- non-crystalline In-Zn oxide of metal composition In:Zn = 1:3, Zn atom (bonded to 4 O at 1.92 to 2.05 Å), sample 3, generated by quenching, no defect introduced: r2SCAN with semicore states (remark: such values missed their lab check; a learned potential made the glass) quadrupole coupling C_Q of ⁶⁷Zn 27.7 MHz
- ZnInGaO4 in #160, Be incorporated on the In sublattice, ordered model, q = -1, Be relaxed off-site, without phonon–carrier scattering, n_def = 1×10²⁰ cm⁻³, isotropic average: HSE06 (partly with r2SCAN force constants) + T-matrix and Boltzmann transport (remark: the same calculation in r2SCAN missed its lab check on dopants that give free carriers; the defect's scattering is probably a little low; the real, disordered material conducts heat much less well) lattice thermal conductivity at 300 K (with only the defect's force-constant change) 20.3 W/(m K)
- a-HfO2 between two TiN(001) contacts (5.2 extra O/nm²), O atom (bonded to 4 Hf at 2.03 to 2.54 Å; 0.2 Å from the defect's centre; 4.2 Å into the amorphous HfO2 from the electrode's outer plane) at an O vacancy (4.2 Å into the amorphous HfO2 from the electrode's outer plane) in a stack: r2SCAN meta-GGA (remark: one small model of the interface; the stack has a lower, rebuilt form; includes a wider rearrangement of the stack; atoms move off their sites; the defect has rebonded away from its first site) Bader charge of O (ground state) -1.35 e, gain of electrons on the atom with a core hole (in the bands within about 1 eV of the Fermi level) 0.00
- HfO2 in #29, native O interstitial adjacent to H at an interstitial site, charge 0, spin 1/2, about C1 symmetry, nucleus: Hf with 8 O at 2.07 to 2.25 Å, 2.22 Å from the atom with the most spin: HSE06 hybrid DFT (remark: this charge is never the stable one; the electron may be partly the host's own; the isotropic part lacks core polarization) isotropic ¹⁷⁷Hf hyperfine coupling a -21.8 MHz, axial ¹⁷⁷Hf hyperfine coupling b (A∥ = a + 2b) -1.04 MHz
- Si(100) (2×1) reconstructed surface with every dimer atom capped by one Cl, reaction GeCl4 → GeCl3* + Cl* (opening one of the surface's Si-Si bonds), surface cell area 1.18 nm²: r2SCAN+rVV10 (remark: this method missed its lab check on barriers; a higher saddle may lie on the way; its electronic state is in doubt; the saddle covers only part of the step) activation barrier (from the adsorbed state) 2.18 eV, transition-state energy (relative to the separated reactants) 1.89 eV
- gaseous Me2S2, name: dimethyl disulfide: PBE0-D3(BJ)//ωB97X-D3(BJ) (remark: not checked against measurements) anion vertical detachment energy 1.81 eV
- alpha-Al2O3 in R-3c, Ge on Al's site next to a vacancy of O, charge +1, atom: O with 3 Al at 1.87 to 1.98 Å and 1 Ge at 1.91 Å, 1.9 Å from the defect: r2SCAN ΔSCF (remark: such values missed their lab check) core-level O 1s binding-energy shift (relative to the perfect crystal) 0.41 eV, initial-state part of the O 1s shift (relative to the perfect crystal) 0.89 eV, final-state (screening) part of the O 1s shift (relative to the perfect crystal) -0.48 eV
- w-AlN, C incorporated on the N sublattice, charge 0, spin 1/2, about Cs symmetry, nucleus: N with 4 Al at 1.89 to 1.92 Å, 3.01 Å from the atom with the most spin, mean of 2 alike: r2SCAN on HSE06 geometries (remark: in a test radical the isotropic part was over 25% off the all-electron value) isotropic ¹⁴N hyperfine coupling a 6.64 MHz, axial ¹⁴N hyperfine coupling b (A∥ = a + 2b) 2.92 MHz
- (01-12) face of α-AlF3 after addition of one AlF3 formula unit, reaction AlH3* → AlH3(g) at the added Al atom (originally bonded to 5 F), 1.92 nm² supercell: ωB97M-V//r2SCAN+rVV10 (remark: not checked against measurements) desorption energy of the etch product 2.20 eV
- MoO2Cl2(ads) → MoOCl2(ads) + O(ads) on Mo(110) at a H precoverage of 5.3 nm⁻², supercell area of 1.12 nm²: rev-vdW-DF2 (remark: this method missed its lab check on clean surfaces' barriers) energy of the transition state relative to the gas-phase reactant -4.60 eV, energy of the transition state less that on the clean surface, both relative to the gas 0.10 eV
- reaction Zn(C2H5)(hfac)* → Zn(hfac)* + C2H5* on Cu(111), hfac: hexafluoroacetylacetonate: harmonic transition-state theory on optB88-vdW//rev-vdW-DF2 (remark: the same calculation in rev-vdW-DF2 missed its lab check on barriers) log10 of the forward rate constant in s⁻¹ (200 °C) 8.6, log10 of the forward rate constant in s⁻¹ (300 °C) 9.1, log10 of the forward rate constant in s⁻¹ (400 °C) 9.5, log10 of the backward rate constant in s⁻¹ (300 °C, per site at unit coverages) 11.2, log10 of the reaction probability per collision from the gas (300 °C) 0.0
- bare Ru(0001), reaction HfCp(NMe2)3 → Hf(C5H5)(NMe2)2* + NMe2* (HfCp(NMe2)3 = (cyclopentadienyl)tris(dimethylamido)hafnium) at a full inhibitor layer of ethanol (bound by EtOH → C2H5O* + ½ H2; 5.7 per nm²), 1.57 nm² cell: r2SCAN+rVV10 (remark: an unconfirmed saddle; includes a rearrangement of the surface; the inhibitors move aside, over an unknown barrier) reacting Hf-N distance at the transition state 3.05 Å, reacting N-Ru distance at the transition state 3.61 Å
- porous organosilicate glass (SiCOH) with two methyl groups to three Si (modelled as Si27C18O45H54), reaction Si-CH3 + HF → Si-F + CH4 of one molecule with one Si-CH3 bond, at one 1.84 Å bond picked as typical, with the attacked Si bonded to 3 O and 1 C, and the leaving C to 3 H and 1 Si at angles of 111°, 111° and 111° to the bond, before the molecule comes: r2SCAN+rVV10 (remark: the glass is a bond-switching model) Bader charge of the attacked Si 3.15 e, Bader charge of the leaving C -0.76 e
- TiAl in #123, isolated 1.83 nm thick (001) slab, indices of the four-atom cell, 9 atomic layers, both faces Al-terminated, 300 K, current along [100]: r2SCAN meta-GGA (remark: not checked against measurements) ballistic conductance per width (Fermi level shifted by -0.2 eV) 17.0 G₀/nm, ballistic conductance per width (Fermi level shifted by -0.1 eV) 16.6 G₀/nm, ballistic conductance per width (Fermi level shifted by +0.1 eV) 14.1 G₀/nm, ballistic conductance per width (Fermi level shifted by +0.2 eV) 12.4 G₀/nm
- non-crystalline In–Ga–Zn oxide with [In]:[Ga]:[Zn] = 5:1:3, Ga atom (bonded to 4 O; 3.43 Å from the defect) at interstitial H (charge -1; as H on metal; nearest metals In at 2.0 Å, In at 2.1 Å, In at 2.3 Å, Zn at 2.8 Å and Ga at 3.4 Å): HSE06 on r2SCAN geometries (remark: such values missed their lab check; a learned potential made the glass; usually not the lowest form at this charge; the sign means little, as η is near 1) quadrupole coupling C_Q of ⁷¹Ga 11.0 MHz
- cleavage of the Si–N bond by aqueous F⁻ in the Si(OH)3-NHSi(CH3)3 cluster model of SiCN, 3 additional explicit H₂O, etchant at 1 mol L⁻¹, associative reaction path: PBE0-D3(BJ)/SMD//B3LYP-D4 (remark: this method missed its lab check; in ωB97M-V/SMD it lies below a neighboring minimum, so is no barrier from that side) Gibbs energy of the first transition state relative to the separated reactants (Si-F forms, 25 °C) 47.3 kJ/mol
- P21/c monoclinic phase of Hf0.5Zr0.5O2 with Mg dopants at 3.12% of cation sites and charge-neutralizing O vacancies at 1.56% of sites, Zr16Hf15MgO63 SQS supercell, one configuration, matched to the polar phase's (111) plane at +1% biaxial strain, own lowest-energy orientation: r2SCAN+rVV10 volume per cation site 33.12 Å³, mean in-plane stress (positive if tensile) -4.8 GPa
- an isolated pair of neutral Zr and Cs atoms, lowest electronic state found, positive if the Cs end is positive: scalar-relativistic r2SCAN dipole moment (2.4 Å apart) 4.58 D, dipole moment (2.6 Å apart) 5.76 D, dipole moment (2.8 Å apart) 5.66 D, dipole moment (3 Å apart) 7.57 D
- CH3NC* → CH2NC* + H* step on the Ni-terminated δ-Ni2Si(100) slab (axes b < a < c): optB88-vdW//rev-vdW-DF2 (remark: the same calculation in rev-vdW-DF2 missed its lab check) activation barrier from the adsorbed reactant 1.05 eV
- gaseous WOS, name: oxosulfidotungsten: ωB97M-V without VV10//ωB97X-D3(BJ) (remark: a ground state's spin is unsure; spin-contaminated) dipole moment 3.39 D
- α-cristobalite SiO2(101) surface with a single-silanol density of 4.9 nm⁻², reaction O-GaEt2* + H2O + H2O → O-GaEt(OH)* + C2H6 + H2O (co-reactant's ligand exchange; following O-H* + GaEt3 → O-GaEt2* + C2H6; the grafted Ga is bonded to one O and one OH of the surface), 1.63 nm² supercell: r2SCAN+rVV10 length of the new Ga-O bond in the product 1.79 Å
- the gas-phase reaction TiCl3(O2CH) → TiHCl3 + CO2: r2SCAN-D4//PBE0-D3(BJ) (remark: not checked against measurements) activation enthalpy at 298 K (one step) 146.5 kJ/mol
- FE o-phase HfO2 (Pca2_1) containing clusters of adjacent substitutional Y atoms (12.5% of cations) and compensating O vacancies (3.12% of O sites), Hf28Y4O62 periodic cell, no epitaxial constraint, relaxed lattice: r2SCAN+rVV10 (remark: not checked against measurements) Hill bulk modulus 215 GPa, Hill shear modulus 95 GPa
- baddeleyite (ZrO2), W incorporated on the Zr sublattice, net spin moment: 0 μB for charge +2, 1 μB for charge +1: HISS (remark: the host also self-traps holes; such values missed their lab check) emission width at 0 K (hole capture at charge +1) 0.57 eV
- amorphous Si3N4 surface with 4.3 NH2 nm⁻² and 4.3 NH nm⁻², reaction [C7H5O2]* + HfCl4 → Cl* + [C7H5O2]HfCl3 at a full inhibitor layer of benzoic acid (bound by PhCOOH + NH2* → C7H5O2* + NH3; 4.3 per nm²), less one molecule per cell,, at a gas pressure of 10 Pa, in a 1.16 nm² simulation cell: transition-state theory on rev-vdW-DF2//r2SCAN+rVV10 (remark: not checked against measurements; its edge-sharing tetrahedra may be unusually reactive; one patch of a glass that a learned potential made; the slab has a lower form; with estimated vibrations) log10 of the rate constant of the reaction from the adsorbed state in s⁻¹ (250 °C) -7.1
- gaseous HfHCl2⁻, anion of: dichlorohydridohafnium: ωB97M-V//ωB97X-D3(BJ) ground-state spin multiplicity 1
- gaseous VCl3(OEt)⁻, anion of: trichloro(ethoxo)vanadium: ωB97M-V//ωB97X-D3(BJ) ground-state spin multiplicity 3
- free pair of neutral nitrogen and barium atoms, head-on approach along the lowest potential curve found, at the stated c.m. energy: scalar-relativistic MP2 (remark: not checked against measurements; less sure, as one determinant describes the pair poorly) distance of closest approach (at 3000 eV) 0.2964 Å
- OH/H-terminated Ge(100)-(2×1) (one of each per dimer, all OH on the same side of the dimer row), band of the symmetric Si-C stretch of CH3 bonded to Si (one mode per cell) at the reacting site after the step O-H* + SiMe3(NMe2) → O-SiMe3* + HNMe2, 1.3 nm² surface cell: DFT (PBEsol) (remark: not checked against measurements; the product may have lower forms; rough, from few k-points) infrared intensity (per cell, summed over both in-plane directions) 4.3 km/mol
- CuCl2(001) surface, reaction Cu* + Cl* + HI(g) → CuI* + HCl(g) at a top Cu atom (originally bonded to 4 Cl), 1.67 nm² supercell: RPBE//r2SCAN+rVV10 (remark: not checked against measurements; a lower magnetic state may exist; its electronic state is in doubt) reaction energy of the ligand's uptake -0.08 eV
- gas-phase reaction BCl3(py) → BCl3 + pyridine, py: pyridine: a collision-limit estimate on CCSD(T)//PBE0-D3(BJ) (remark: not checked against measurements) log10 of an upper bound on the high-pressure rate constant in s⁻¹ (200 °C) 6.0, log10 of an upper bound on the high-pressure rate constant in s⁻¹ (300 °C) 8.2, log10 of an upper bound on the high-pressure rate constant in s⁻¹ (400 °C) 9.7
- Mo2N in #141, Ag diffusion by exchange with a vacancy, substituting for Mo, as a complex with a vacant Mo site: r2SCAN meta-GGA (remark: this method missed its lab check; the host's order may not be its lowest; the perfect host can distort, which makes this less sure; may not be converged with the cell's size) activation energy of diffusion at a fixed vacancy concentration 3.14 eV